Simulation summary

Task: estimate the DFT-PBEsol result for LiCu2 (P-3m1).
Answer: electrical resistivity due to phonon scattering at room temperature along the least resistive direction 3.18 μΩ cm, electrical resistivity anisotropy ratio (max/min) 3.29 and electrical resistivity of a square nanowire 8 nm wide at room temperature 8.0 μΩ cm

Q: What does DFT-PBEsol give for MgPb2H (P4/nmm, no. 129)?
A: The electrical resistivity due to phonon scattering at room temperature along the least resistive direction is 23.56 μΩ cm, the electrical resistivity anisotropy ratio (max/min) is 1.84, the Ziman resistivity ρe-ph at T = 77 K is 6.37 μΩ cm, the relative temperature coefficient of the electron-phonon resistivity, d(ln ρ)/dT, at room temperature is 0.35 % per K, the Drude relaxation time at room temperature is 3.7 fs and the plasma frequency (PBEsol) is 6.91 eV.

Q: What does DFT-PBEsol give for ThPdGa2 (Cmcm, no. 63)?
A: The electrical resistivity due to phonon scattering at room temperature along the least resistive direction is 20.85 μΩ cm, the electrical resistivity anisotropy ratio (max/min) is 1.20, the Ziman resistivity ρe-ph at T = 77 K is 4.25 μΩ cm, the relative temperature coefficient of the electron-phonon resistivity, d(ln ρ)/dT, at room temperature is 0.35 % per K, the Drude relaxation time at room temperature is 22.4 fs and the plasma frequency (PBEsol) is 3.10 eV.

Task: estimate the DFT-r2SCAN result for NbW (Imma, no. 74).
Answer: electrical resistivity due to phonon scattering at room temperature along the least resistive direction 5.33 μΩ cm, electrical resistivity anisotropy ratio (max/min) 1.39, Ziman resistivity ρe-ph at T = 77 K (r²SCAN) 0.78 μΩ cm, temperature coefficient of resistivity (TCR) due to electron-phonon scattering at room temperature, calculated with r2SCAN 0.373 % per K, τ_Drude (300 K, r2SCAN) 15.5 fs and unscreened plasma frequency ωp from the r²SCAN functional 7.22 eV

Task: estimate the DFT-PBEsol result for YCuPb (P63mc, no. 186).
Answer: electrical resistivity due to phonon scattering at room temperature along the least resistive direction 18.75 μΩ cm, electrical resistivity anisotropy ratio (max/min) 2.86, Ziman resistivity ρe-ph at T = 77 K 4.43 μΩ cm, relative temperature coefficient of the electron-phonon resistivity, d(ln ρ)/dT, at room temperature 0.35 % per K, Drude relaxation time at room temperature 43.9 fs and plasma frequency (PBEsol) 2.16 eV

Q: What does DFT-PBEsol give for WTcRuGa (F-43m)?
A: The electrical resistivity due to phonon scattering at room temperature along the least resistive direction is 20.77 μΩ cm, the electrical resistivity anisotropy ratio (max/min) is 1.00, the Ziman resistivity ρe-ph at T = 77 K is 2.96 μΩ cm, the relative temperature coefficient of the electron-phonon resistivity, d(ln ρ)/dT, at room temperature is 0.37 % per K, the Drude relaxation time at room temperature is 21.1 fs and the plasma frequency (PBEsol) is 3.34 eV.

Task: estimate the DFT-PBEsol result for LuScIr2 (Fm-3m, no. 225).
Answer: electrical resistivity due to phonon scattering at room temperature along the least resistive direction 4.20 μΩ cm, electrical resistivity anisotropy ratio (max/min) 1.00, Ziman resistivity ρe-ph at T = 77 K 0.78 μΩ cm, relative temperature coefficient of the electron-phonon resistivity, d(ln ρ)/dT, at room temperature 0.356 % per K, Drude relaxation time at room temperature 76.3 fs and plasma frequency (PBEsol) 3.91 eV

Q: What does DFT-PBEsol give for Cr2CN (P-6m2, no. 187)?
A: The electrical resistivity due to phonon scattering at room temperature along the least resistive direction is 5.52 μΩ cm, the electrical resistivity anisotropy ratio (max/min) is 1.44, the Ziman resistivity ρe-ph at T = 77 K is 0.13 μΩ cm, the relative temperature coefficient of the electron-phonon resistivity, d(ln ρ)/dT, at room temperature is 0.553 % per K, the Drude relaxation time at room temperature is 29.8 fs and the plasma frequency (PBEsol) is 4.87 eV.

Task: estimate the DFT-PBEsol result for TiWC2 (P63/mmc).
Answer: electrical resistivity due to phonon scattering at room temperature along the least resistive direction 26.97 μΩ cm, electrical resistivity anisotropy ratio (max/min) 1.38, Ziman resistivity ρe-ph at T = 77 K 2.35 μΩ cm, relative temperature coefficient of the electron-phonon resistivity, d(ln ρ)/dT, at room temperature 0.49 % per K, Drude relaxation time at room temperature 41.8 fs and plasma frequency (PBEsol) 1.99 eV

Task: estimate the DFT-PBEsol result for LiPt2In (I4/mmm).
Answer: electrical resistivity due to phonon scattering at room temperature along the least resistive direction 3.14 μΩ cm, electrical resistivity anisotropy ratio (max/min) 1.58, Ziman resistivity ρe-ph at T = 77 K 0.78 μΩ cm, relative temperature coefficient of the electron-phonon resistivity, d(ln ρ)/dT, at room temperature 0.357 % per K, Drude relaxation time at room temperature 23.1 fs and plasma frequency (PBEsol) 7.14 eV

Q: What does DFT-PBEsol give for sodium monogermanide (NaGe) (Cmcm, no. 63)?
A: The electrical resistivity due to phonon scattering at room temperature along the least resistive direction is 11.86 μΩ cm, the electrical resistivity anisotropy ratio (max/min) is 3.19, the Ziman resistivity ρe-ph at T = 77 K is 3.75 μΩ cm, the relative temperature coefficient of the electron-phonon resistivity, d(ln ρ)/dT, at room temperature is 0.35 % per K, the Drude relaxation time at room temperature is 15.6 fs and the plasma frequency (PBEsol) is 3.90 eV.

Task: estimate the DFT-PBEsol result for Mg2Ti2C (R-3m, no. 166).
Answer: electrical resistivity due to phonon scattering at room temperature along the least resistive direction 25.12 μΩ cm, electrical resistivity anisotropy ratio (max/min) 1.49, Ziman resistivity ρe-ph at T = 77 K 3.00 μΩ cm, relative temperature coefficient of the electron-phonon resistivity, d(ln ρ)/dT, at room temperature 0.41 % per K, Drude relaxation time at room temperature 19.4 fs and plasma frequency (PBEsol) 2.99 eV

Task: estimate the DFT-PBEsol result for ThRu2Ge2 (I4/mmm, no. 139).
Answer: electrical resistivity due to phonon scattering at room temperature along the least resistive direction 12.19 μΩ cm, electrical resistivity anisotropy ratio (max/min) 3.29, Ziman resistivity ρe-ph at T = 77 K 4.20 μΩ cm, relative temperature coefficient of the electron-phonon resistivity, d(ln ρ)/dT, at room temperature 0.35 % per K, Drude relaxation time at room temperature 11.7 fs and plasma frequency (PBEsol) 4.28 eV

Task: estimate the DFT-PBEsol result for Ta2WRu (P4/mmm).
Answer: electrical resistivity due to phonon scattering at room temperature along the least resistive direction 12.36 μΩ cm, electrical resistivity anisotropy ratio (max/min) 1.12, Ziman resistivity ρe-ph at T = 77 K 1.91 μΩ cm, relative temperature coefficient of the electron-phonon resistivity, d(ln ρ)/dT, at room temperature 0.36 % per K, Drude relaxation time at room temperature 21.5 fs and plasma frequency (PBEsol) 4.21 eV

Q: What does DFT-PBEsol give for Pt4Be3 (P4/mmm, no. 123)?
A: The electrical resistivity due to phonon scattering at room temperature along the least resistive direction is 3.30 μΩ cm, the electrical resistivity anisotropy ratio (max/min) is 1.00, the Ziman resistivity ρe-ph at T = 77 K is 0.50 μΩ cm, the relative temperature coefficient of the electron-phonon resistivity, d(ln ρ)/dT, at room temperature is 0.39 % per K, the Drude relaxation time at room temperature is 25.7 fs and the plasma frequency (PBEsol) is 7.60 eV.

Task: estimate the DFT-PBEsol result for BaPtP (P-6m2, no. 187).
Answer: electrical resistivity due to phonon scattering at room temperature along the least resistive direction 32.21 μΩ cm, electrical resistivity anisotropy ratio (max/min) 18.60, Ziman resistivity ρe-ph at T = 77 K 9.13 μΩ cm, relative temperature coefficient of the electron-phonon resistivity, d(ln ρ)/dT, at room temperature 0.35 % per K, Drude relaxation time at room temperature 5.0 fs and plasma frequency (PBEsol) 4.58 eV

Task: estimate the DFT-PBEsol result for Ti2CO (R-3m, no. 166).
Answer: electrical resistivity due to phonon scattering at room temperature along the least resistive direction 10.53 μΩ cm, electrical resistivity anisotropy ratio (max/min) 2.87, Ziman resistivity ρe-ph at T = 77 K 0.67 μΩ cm, relative temperature coefficient of the electron-phonon resistivity, d(ln ρ)/dT, at room temperature 0.46 % per K, Drude relaxation time at room temperature 10.3 fs and plasma frequency (PBEsol) 5.94 eV

Q: What does DFT-r2SCAN give for D023 Pd3In?
A: The electrical resistivity due to phonon scattering at room temperature along the least resistive direction is 8.32 μΩ cm, the electrical resistivity anisotropy ratio (max/min) is 1.12, the Ziman resistivity ρe-ph at T = 77 K (r²SCAN) is 1.61 μΩ cm, the temperature coefficient of resistivity (TCR) due to electron-phonon scattering at room temperature, calculated with r2SCAN is 0.35 % per K, the τ_Drude (300 K, r2SCAN) is 53.9 fs and the unscreened plasma frequency ωp from the r²SCAN functional is 3.24 eV.

Task: estimate the DFT-PBEsol result for LuInGa2 (P4/mmm, no. 123).
Answer: electrical resistivity due to phonon scattering at room temperature along the least resistive direction 9.32 μΩ cm, electrical resistivity anisotropy ratio (max/min) 1.45 and electrical resistivity of a square nanowire 8 nm wide at room temperature 19.6 μΩ cm

Task: estimate the DFT-PBEsol result for Zr2TaC3 (P-3m1).
Answer: electrical resistivity due to phonon scattering at room temperature along the least resistive direction 16.76 μΩ cm, electrical resistivity anisotropy ratio (max/min) 1.16, Ziman resistivity ρe-ph at T = 77 K 1.72 μΩ cm, relative temperature coefficient of the electron-phonon resistivity, d(ln ρ)/dT, at room temperature 0.47 % per K, Drude relaxation time at room temperature 10.1 fs and plasma frequency (PBEsol) 5.13 eV

Q: What does DFT-PBEsol give for Pd2Hg (Immm, no. 71)?
A: The electrical resistivity due to phonon scattering at room temperature along the least resistive direction is 2.57 μΩ cm, the electrical resistivity anisotropy ratio (max/min) is 1.21, the Ziman resistivity ρe-ph at T = 77 K is 0.50 μΩ cm, the relative temperature coefficient of the electron-phonon resistivity, d(ln ρ)/dT, at room temperature is 0.351 % per K, the Drude relaxation time at room temperature is 42.7 fs and the plasma frequency (PBEsol) is 6.48 eV.

Task: estimate the DFT-PBEsol result for Na2BH4 (P21/m, no. 11).
Answer: electrical resistivity due to phonon scattering at room temperature along the least resistive direction 43.90 μΩ cm, electrical resistivity anisotropy ratio (max/min) 29.48, Ziman resistivity ρe-ph at T = 77 K 13.91 μΩ cm, relative temperature coefficient of the electron-phonon resistivity, d(ln ρ)/dT, at room temperature 0.35 % per K, Drude relaxation time at room temperature 9.2 fs and plasma frequency (PBEsol) 2.78 eV

Task: estimate the DFT-r2SCAN result for CaSnAs (P4/nmm, no. 129).
Answer: electrical resistivity due to phonon scattering at room temperature along the least resistive direction 23.60 μΩ cm, electrical resistivity anisotropy ratio (max/min) 5.71, Ziman resistivity ρe-ph at T = 77 K (r²SCAN) 6.62 μΩ cm, temperature coefficient of resistivity (TCR) due to electron-phonon scattering at room temperature, calculated with r2SCAN 0.35 % per K, τ_Drude (300 K, r2SCAN) 8.0 fs and unscreened plasma frequency ωp from the r²SCAN functional 4.33 eV

Task: estimate the DFT-r2SCAN result for AlB2-type ScB2 (P6/mmm).
Answer: electrical resistivity due to phonon scattering at room temperature along the least resistive direction 8.42 μΩ cm

Task: estimate the DFT-r2SCAN result for CeRh (Cmcm, no. 63).
Answer: electrical resistivity due to phonon scattering at room temperature along the least resistive direction 22.73 μΩ cm

Q: What does DFT-PBEsol give for MgIr4GaAl2 (P4/mmm, no. 123)?
A: The electrical resistivity due to phonon scattering at room temperature along the least resistive direction is 1.97 μΩ cm, the electrical resistivity anisotropy ratio (max/min) is 1.08, the Ziman resistivity ρe-ph at T = 77 K is 0.31 μΩ cm, the relative temperature coefficient of the electron-phonon resistivity, d(ln ρ)/dT, at room temperature is 0.38 % per K, the Drude relaxation time at room temperature is 76.5 fs and the plasma frequency (PBEsol) is 5.57 eV.

Q: What does DFT-PBEsol give for ScTi2N3 (P-3m1, no. 164)?
A: The electrical resistivity due to phonon scattering at room temperature along the least resistive direction is 19.33 μΩ cm, the electrical resistivity anisotropy ratio (max/min) is 1.42, the Ziman resistivity ρe-ph at T = 77 K is 1.21 μΩ cm, the relative temperature coefficient of the electron-phonon resistivity, d(ln ρ)/dT, at room temperature is 0.47 % per K, the Drude relaxation time at room temperature is 8.1 fs and the plasma frequency (PBEsol) is 5.31 eV.

Task: estimate the DFT-r2SCAN result for Ni3ZnGa2 (P6/mmm, no. 191).
Answer: electrical resistivity due to phonon scattering at room temperature along the least resistive direction 4.37 μΩ cm, electrical resistivity anisotropy ratio (max/min) 4.88, Ziman resistivity ρe-ph at T = 77 K (r²SCAN) 1.46 μΩ cm, temperature coefficient of resistivity (TCR) due to electron-phonon scattering at room temperature, calculated with r2SCAN 0.36 % per K, τ_Drude (300 K, r2SCAN) 18.4 fs and unscreened plasma frequency ωp from the r²SCAN functional 5.35 eV

Q: What does DFT-PBEsol give for CsPd3HgS2 (R-3m)?
A: The electrical resistivity due to phonon scattering at room temperature along the least resistive direction is 6.21 μΩ cm and the electrical resistivity anisotropy ratio (max/min) is 444.16.

Task: estimate the DFT-PBEsol result for SrNiSn2 (Cmcm, no. 63).
Answer: electrical resistivity due to phonon scattering at room temperature along the least resistive direction 19.88 μΩ cm, electrical resistivity anisotropy ratio (max/min) 1.62, Ziman resistivity ρe-ph at T = 77 K 5.43 μΩ cm, relative temperature coefficient of the electron-phonon resistivity, d(ln ρ)/dT, at room temperature 0.35 % per K, Drude relaxation time at room temperature 9.6 fs and plasma frequency (PBEsol) 4.43 eV

Task: estimate the DFT-PBEsol result for Sc3Ru3SiAs2 (P-62m, no. 189).
Answer: electrical resistivity due to phonon scattering at room temperature along the least resistive direction 7.55 μΩ cm, electrical resistivity anisotropy ratio (max/min) 25.63, Ziman resistivity ρe-ph at T = 77 K 3.48 μΩ cm, relative temperature coefficient of the electron-phonon resistivity, d(ln ρ)/dT, at room temperature 0.364 % per K, Drude relaxation time at room temperature 15.9 fs and plasma frequency (PBEsol) 3.83 eV

Task: estimate the DFT-r2SCAN result for CaNi2P2 (I4/mmm, no. 139).
Answer: electrical resistivity due to phonon scattering at room temperature along the least resistive direction 9.62 μΩ cm, electrical resistivity anisotropy ratio (max/min) 1.91, Ziman resistivity ρe-ph at T = 77 K (r²SCAN) 1.79 μΩ cm, temperature coefficient of resistivity (TCR) due to electron-phonon scattering at room temperature, calculated with r2SCAN 0.38 % per K, τ_Drude (300 K, r2SCAN) 15.7 fs and unscreened plasma frequency ωp from the r²SCAN functional 4.70 eV